DFT results

* Al3ErBaSiO3N4 (P63mc, No. 186), (21-30) surface plane: DFT-r2SCAN surface energy σ 2.03 J/m²
* GaGd (Cmcm, No. 63), (111) surface plane: DFT-r2SCAN surface energy σ 1.09 J/m²
* CoFe4SiB2 (I4/mcm, No. 140), (310) surface plane: DFT-r2SCAN surface energy σ 2.42 J/m²
* CuZr2Si2 (C2/m, No. 12), (001) surface plane: DFT-r2SCAN surface energy σ 1.91 J/m²
* ZnMg2Te3 (Cc, No. 9), (33-1) surface plane: r2SCAN+rVV10 surface energy σ 0.45 J/m²
* InHf3C2 MAX phase, (0001) surface plane: DFT-r2SCAN surface energy σ 1.86 J/m²
* La3NS3 (Pnma, No. 62), (101) surface plane: DFT-r2SCAN surface energy σ 0.60 J/m²
* GaScTe3 (Cmc21, No. 36), (010) surface plane: r2SCAN+rVV10 surface energy σ 0.13 J/m²
* Tl2Li2GeTe4 (Fmm2, No. 42), (120) surface plane: r2SCAN+rVV10 surface energy σ 0.36 J/m²
* Ba3AsP2 (P-62m, No. 189), (21-32) surface plane: r2SCAN+rVV10 (remark: may be polar) surface energy σ 0.75 J/m²
* Al3Cu7Pr2 (P2/m, No. 10), (001) surface plane: DFT-r2SCAN surface energy σ 1.35 J/m²
* LaBaF5 (C2/c, No. 15), (110) surface plane: DFT-r2SCAN surface energy σ 0.50 J/m²
* RaAs8 (P-1, No. 2), (001) surface plane: DFT-r2SCAN surface energy σ 0.46 J/m²
* 10H-silicon carbide (P3m1, No. 156), (10-11) surface plane: DFT-r2SCAN (remark: may be polar) surface energy σ 3.39 J/m²; vs observed: SiC (phase not stated): mean surface energy = 2.8 J/m² (ceramic)
* Ca3PbTi4O12 (Pm), (021) surface: r2SCAN+rVV10 surface energy σ 1.39 J/m²
* ordered Sr0.5Ca0.5AlSiN3 (P1, No. 1), (010) surface plane: r2SCAN+rVV10 surface energy σ 1.67 J/m²
* Zn5Dy (P6/mmm, No. 191), (21-32) surface plane: DFT-r2SCAN surface energy σ 1.35 J/m²
* cadmium cobaltite (Fd-3m, No. 227), (211) surface plane, spin-paired calculation: r2SCAN+U (remark: may be polar) surface energy σ 2.13 J/m²
* ordered AlSb0.5P0.5 (I-42d, No. 122), (102) surface plane: r2SCAN+rVV10 surface energy σ 0.91 J/m²
* Dy4GaS2 (Cmcm), (011) surface: DFT-r2SCAN surface energy σ 1.04 J/m²
* BiSr2RbO5 (Immm, No. 71), (001) surface plane: DFT-r2SCAN surface energy σ 0.88 J/m²
* In2Sc5O2 (Imma, No. 74), (021) surface plane: DFT-r2SCAN surface energy σ 1.08 J/m²
* sphalerite zinc telluride, (211) surface plane: r2SCAN+rVV10 surface energy σ 0.61 J/m²; vs observed: ZnTe (F-43m): surface energy = 0.56 J/m² ((110) face, fracture energy, fracture experiments)
* InKTe2 (I4/mcm, No. 140), (100) surface plane: DFT-r2SCAN surface energy σ 0.19 J/m²